Computed values

* isolated neutral La–Tl atom pair, most stable electronic state found: scalar-relativistic r2SCAN splitting between the two lowest-energy electron configurations found (R = 2.2 Å) 0.01 eV, splitting between the two lowest-energy electron configurations found (R = 2.4 Å) 0.07 eV, splitting between the two lowest-energy electron configurations found (R = 2.6 Å) 0.16 eV, splitting between the two lowest-energy electron configurations found (R = 2.8 Å) 0.15 eV
* HfF4 in the amorphous phase, reaction Hf* + 4 F* + 4 CH4(g) → Hf vacancy + Hf(CH3)4(g) + 4 HF(g) at a top Hf atom (originally bonded to 6 F), lateral cell area of 1.39 nm²: RPBE//r2SCAN+rVV10 (remark: r2SCAN+rVV10 missed its lab check on which materials etch; one site of one small amorphous model) ΔE_overall per atom removed 10.27 eV
* H interstitial in amorphous In-Ga-Zn-O (In:Ga:Zn = 5:1:6), sample mean: HSE06 (relaxed in HSE06) + transition-state theory with r2SCAN prefactors (remark: a learned potential made the glass; the activation energy is too high, to judge by measurements) log10(D [cm²/s]) (q = +1, T = 100 °C) -15.9, log10(D [cm²/s]) (q = +1, T = 200 °C) -12.8, log10(D [cm²/s]) (q = +1, T = 300 °C) -10.9, log10(D [cm²/s]) (q = +1, T = 400 °C) -9.5
* amorphous Si2N2O with 1.7 NH2, 3.4 OH and 3.4 NH per nm², reaction N-H* + SiH3Cl → N-SiH3* + HCl, 1.18 nm² cell, gas at 10 Pa: transition-state theory on ωB97M-V//r2SCAN+rVV10 (remark: r2SCAN+rVV10 missed its lab check on sticking probabilities; its edge-sharing tetrahedra may be unusually reactive; one patch of a glass that a learned potential made; the adsorbed by-product has given its proton to another atom; the saddle may be that of another motion; the slab has a lower form) log10 of the net turnover frequency in s⁻¹ at 150 °C, neglecting competing reactions -4.1, log10 of the net turnover frequency in s⁻¹ at 250 °C, neglecting competing reactions -3.4, log10 of the net turnover frequency in s⁻¹ at 350 °C, neglecting competing reactions -2.9, log10 of the net turnover frequency in s⁻¹ at 450 °C, neglecting competing reactions -2.5
* GaSb (space group F-43m), coherent twin boundary on (111), a rotation twin, under 3% tensile strain along the plane's normal, counting the work against that constant stress, repeated every 36 Å: HSE06 on r2SCAN geometries (remark: not checked against measurements) calculated energy gap Eg of the pristine crystal (no fault) 0.447 eV
* wurtzite Al0.67Sc0.33N with Ga on 33.3% of the cation sites, stress-free, one quasi-random Sc16Al16Ga16N48 cell, single domain: r2SCAN+rVV10 e33^clamped-ion -0.70 C/m2, e33^int 2.80 C/m2, clamped-ion elastic modulus C33 364 GPa
* sublimation 1/3 Al3(C4H9O)3Cl6(s) → AlC4Cl2H9O(g) (C4H9O has SMILES CCCC[O-]), ordered representation of a disordered molecular crystal, in space group P-1, primitive cell containing 4 formula units: r2SCAN+rVV10//rev-vdW-DF2 (remark: the same calculation in rev-vdW-DF2 missed its lab check on differences between like compounds) electronic sublimation energy (no vibrational corrections) 230.2 kJ/mol, sublimation enthalpy at 298 K, estimated as the static lattice energy magnitude minus 2RT 225.2 kJ/mol
* amorphous ternary oxide containing indium and zinc in a mole ratio of 2 to 1, O atom (neighbours Zn at 1.99 Å (which has 4 O), Zn at 2.00 Å (4 O), In at 2.06 Å (5 O), In at 2.12 Å (5 O); 2.47 Å from the defect) at an O vacancy holding two H (charge +1; as two H on metals; the missing O was bonded to 3 In and 1 Zn; nearest metals In at 2.2 Å, In at 2.2 Å, In at 2.5 Å, Zn at 2.6 Å and In at 3.3 Å): LAK on r2SCAN geometries (remark: a learned potential made the glass; the structure isn't a minimum in HSE06; this form is never the stable one in HSE06) ¹⁷O a_iso -31.0 MHz, smallest-magnitude principal value of the ¹⁷O hyperfine tensor -12.1 MHz, principal ¹⁷O hyperfine coupling constant of intermediate magnitude -12.5 MHz, ¹⁷O hyperfine tensor eigenvalue of greatest magnitude -68.3 MHz
* gaseous GeCl2(NMe2)2, name: dichlorobis(dimethylamino)germane: binary-encounter-Bethe (BEB) theory on Hartree-Fock orbitals with an ωB97M-V threshold (remark: not checked against measurements) total ionisation cross section σ_ion for 70 eV electrons 23.6 Å², total ionisation cross section σ_ion for 100 eV electrons 23.0 Å², total ionisation cross section σ_ion for 200 eV electrons 18.2 Å², total ionisation cross section σ_ion for 500 eV electrons 10.6 Å², total ionisation cross section σ_ion for 1000 eV electrons 6.43 Å²
* O interstitial in amorphous InGaZnO4 (cooling rate 3 K/ps), at a site where it rests at charge 0 as a peroxide ion, with O bonded to Ga at 2.06 Å, In at 2.37 Å, In at 2.44 Å, and O bonded to Ga at 1.86 Å, In at 2.44 Å: DD-PBE0 (remark: a learned potential made the glass; not checked against measurements, and a related check on crystals missed; a single hole may be bound too weakly; one site in one model; includes a lasting rearrangement of the glass) effective correlation energy U -0.94 eV
* dissociative attachment of a free electron to ZrCl2(OH) (gas phase, products ZrCl(OH)⁻ and Cl): ωB97M-V//ωB97X-D3(BJ) (remark: not checked against measurements) thermodynamic threshold energy at 0 K 4.30 eV
* amorphous In-Ga-Zn-O (In:Ga:Zn = 1:3:2), In atom (bonded to 6 O; 3.90 Å from the defect) at interstitial H (charge +1; as a hydroxyl; nearest metals Ga at 2.4 Å, Ga at 2.5 Å, Ga at 2.5 Å, Ga at 2.7 Å and In at 3.2 Å): HSE06 on r2SCAN geometries (remark: such values missed their lab check, which had only other elements; a learned potential made the glass) ¹¹⁵In NQCC (C_Q) -274 MHz
* inverse spinel SnZn2O4 (space group P4122, No. 91), In replacing Zn, 4a site, CN = 6 (O), d_avg = 2.13 Å: DD-RSH-CAM + a hydrogenic model with r2SCAN's band mass (remark: the host's gap may be too wide; this method missed its lab check) (0/+1) CTL above the VBM 4.75 eV, (0/+1) CTL below the CBM 0.03 eV
* N-doped amorphous In-Ga-O (one N_O, In:Ga = 2:1), Fermi level at the conduction band edge, reference states ½N2 and ½O2, oxygen site with original nearest neighbors Ga (1.81 Å) and In (2.14, 2.28 Å): DD-PBE0 (remark: a learned potential made the glass; not checked against measurements, and a related check on crystals missed; one site in one model) E_f (q = +1) 5.73 eV, E_f (q = -1) 3.76 eV
* reaction 10/3 RuAl(s) + Ru(CO)5(g) → 5/3 Al2O3(s) + 13/3 Ru(s) + 5 C(s): r2SCAN+rVV10//rev-vdW-DF2 (remark: this method missed its lab check, putting depositions too far uphill) reaction energy (electronic) -16.92 eV, thermodynamic driving force as ΔG of reaction at 200 °C, each gas at 1 bar -14.76 eV, thermodynamic driving force as ΔG of reaction at 300 °C, each gas at 1 bar -14.33 eV, thermodynamic driving force as ΔG of reaction at 400 °C, each gas at 1 bar -13.89 eV
* NiSi(010) surface step SiHF3(ad) → SiHF2(ad) + F(ad) (Ni/Si-terminated, cell edges b < a < c): harmonic transition-state theory on RPBE//rev-vdW-DF2 (remark: the saddle has no imaginary mode on a rigid slab; the reactant is unbound in this method, so this means little) log10 kf(200 °C) in s⁻¹ 8.6, log10 kf(300 °C) in s⁻¹ 9.2, log10 kf(400 °C) in s⁻¹ 9.6
* Mg-Si co-doped wurtzite AlN with 16.7% Mg and 16.7% Si on the cation sites, (0001) thin film under 0% biaxial strain, one quasirandom Al32Mg8Si8N48 supercell: r2SCAN+rVV10 ECN(Al) 3.9, d_mean(Al), bond length 1.884 Å, ECN(Mg) 3.9, d_mean(Mg), bond length 2.029 Å, ECN(Si) 3.9, d_mean(Si), bond length 1.769 Å
* Si28B6P4O75 glass (a borophosphosilicate with Si, B and P in the atomic proportions 14:3:2), reaction Si-O + H2 → Si-H + H-O of one molecule with one Si-O bond, single reaction site picked for a low TS: breaking bond 1.6 Å, first shell of attacked Si 4 O, first shell of leaving O 2 Si, angle at leaving atom 149°: transition-state theory on r2SCAN+rVV10 (remark: not checked against measurements; the glass is a bond-switching model; other bonds change too; may be several orders of magnitude too high; a higher saddle may lie on the way; no tunnelling or back reaction) log₁₀ k (k in s⁻¹, from the reactant complex, 25 °C) -14.4, log10 of the reaction rate per bond in s⁻¹ at 25 °C, in equilibrium with the gas at 1 bar -23.4
* single Ni adatom at a close-packed step on vicinal Mo(110): r2SCAN+rVV10 (remark: this method missed its lab check on barriers; the slab's magnetism may be an artefact) diffusion barrier for hops on the terrace above the step 0.451 eV, migration barrier along the step bottom, by hopping 0.532 eV, step-descent barrier by hopping, from the upper step edge 0.849 eV, EES (hopping), descent saddle relative to terrace saddle 0.596 eV, step-down diffusion barrier via atomic exchange, relative to the upper-edge site 0.967 eV, Ehrlich–Schwöbel barrier via atomic exchange (saddle-point energy at the step minus that on the terrace) 0.713 eV
* (NH2 + H)/AlN(10-10) at full coverage (one NH2 atop each surface Al, one H atop each surface N), band of the N-C stretch of CH2 bonded to C and N (mixed with the N-C stretch of CH3 bonded to N; skeletal bend at Hf bonded to five N; one mode per cell) at the reacting site after the step N-H* + Hf(NEtMe)4 → N-Hf(NEtMe)3* + HNEtMe, lateral cell size 0.9 nm²: PBEsol (remark: the product may have lower forms) ν̃_harm 1165 1/cm
* tetragonal GeO2, oxygen–germanium divacancy (V_O–V_Ge), charge -1, spin 1/2, about Cs symmetry, nucleus: O with 2 Ge at 1.90 to 1.91 Å, with the most spin: HSE06 smallest-magnitude principal value of the ¹⁷O hyperfine tensor 80.3 MHz, ¹⁷O principal hyperfine coupling constant (middle by magnitude) 84.1 MHz, ¹⁷O A-tensor eigenvalue of largest magnitude -316 MHz, core-polarization contribution to the ¹⁷O isotropic hyperfine coupling constant 113 MHz
* B2 AlRu (space group Pm-3m, No. 221), Zr replacing Al: RPBE (remark: not checked against measurements) V_rel 8.6 Å^3, slope of the defect formation energy versus biaxial strain in the (001) plane (tensile positive) -110 meV/%, dE_f/dε (uniaxial stress ∥ [100], tensile ε > 0) -38 meV/%
* β-Ga2O3 (space group C2/m), P on O's site, threefold (two tetrahedral Ga neighbors) O site, charge +1, P relaxed off the site, no free-carrier scattering, 1e20 defects/cm³, averaged over directions: PBEsol (partly with r2SCAN force constants) + T-matrix and Boltzmann transport (remark: the same calculation in r2SCAN missed its lab check on dopants that give free carriers; the defect's scattering is probably a little low) phonon thermal conductivity at 300 K with defect-induced force-constant changes but no mass difference 13.6 W/(m·K)
* HfO2:Ca (Pca2₁, 3.12% cation-site substitution, 1.56% of O sites vacant for charge balance), (001) thin film, 0% epitaxial strain, one Hf31CaO63 SQS supercell, lowest unconstrained path found for ferroelectric switching of 32 f.u.: LDA (remark: not checked against measurements; the path passes a structure below both polar states) transition-state energy for polarization switching, relative to the initial polar state 34.9 meV per formula unit
* gas-phase addition Mo((CH3)3CN)2(N(CH3)2)2 + H2 → MoH((CH3)3CNH)((CH3)3CN)(N(CH3)2)2: ωB97X-D3(BJ) Hirshfeld charge on Mo in the product 0.71 e
* SiH(OSiH3)2–OSiH3 + H3PO4 reaction in water (Si–O cleavage, cluster model of hydrogen silsesquioxane), 3 extra explicit H2O, [etchant] = 1 M, associative pathway: ωB97M-V/C-PCM//B3LYP-D4 (remark: this method missed its lab check) ΔG(separated reactants → reactant complex) at 25 °C 33.5 kJ/mol, relative Gibbs energy of TS1 (Si-O formation, 25 °C, separated reactants taken as zero) 80.1 kJ/mol, G(adduct intermediate) − G(separated reactants) at 25 °C 75.6 kJ/mol, ΔG of the product complex vs. separated reactants (25 °C) 30.3 kJ/mol
* Ce-doped polar orthorhombic (Pca2_1) ZrO2 with Ce on 6.25% of cation sites, the dopants filling adjacent cation planes normal to the polar phase's c axis in turn, unstrained Zr30Ce2O64 supercell: HSE06 (remark: not checked against measurements) unit-cell parameter a 5.287 Å, b 5.084 Å, c lattice parameter 5.108 Å
* isolated neutral Ga–Tc atom pair, pair energy minus the sum of the isolated-atom energies, lowest state found: scalar-relativistic MP2 (remark: not checked against measurements) two-body interaction energy at 0.7 Å separation 603.9 eV, two-body interaction energy at 0.8 Å separation 358.7 eV, two-body interaction energy at 0.9 Å separation 222.7 eV, two-body interaction energy at 1 Å separation 140.8 eV, two-body interaction energy at 1.1 Å separation 89.52 eV, two-body interaction energy at 1.2 Å separation 57.20 eV
* reaction Hf(N(CH3)2)(NH)* → Hf(HN(CH3)2)N* on Hf/N-terminated HfN(100): harmonic transition-state theory on RPBE//rev-vdW-DF2 (remark: the program warned about an electronic state) log10 kf(200 °C) in s⁻¹ -2.2, log10 kf(300 °C) in s⁻¹ 0.7, log10 kf(400 °C) in s⁻¹ 2.6, 300 °C reverse rate constant, log10(k/s⁻¹) 8.9
* I-atom loss on electron ionization of gaseous SnI2 (products: SnI⁺ + I + 2 e⁻): PBE0-D3(BJ)//ωB97X-D3(BJ) (remark: not checked against measurements) thermodynamic threshold energy at 0 K 9.71 eV
* polar orthorhombic ZrO2 (space group 29) with a cation-site Si fraction of 6.25%, (111) film with εxx = εyy = +1% in the film plane, one Zr30Si2O64 SQS supercell, homogeneous reversal via space group Pbcm, O atoms traversing the cation planes: LDA (remark: not checked against measurements; the polar phase is strongly distorted) transition-state energy for polarization switching, relative to the initial polar state 179.0 meV per formula unit, energy of the switched state relative to the initial state, with the dopant sites unchanged 3.4 meV per formula unit, c-axis spontaneous polarization, half the polarization change on switching 79.9 μC/cm²
* a free-standing (001) film of 6 cation layers cut from α-PbO2-type (Pbcn) SnO2, indexed on a 4.7 × 5.7 × 5.2 Å cell, bare: r2SCAN+rVV10 (remark: not checked against measurements) effective coordination number in cation layer 1 from the surface, averaged over both faces 4.8, effective coordination number in cation layer 2 from the surface, averaged over both faces 5.9, effective coordination number in cation layer 3 from the surface, averaged over both faces 6.0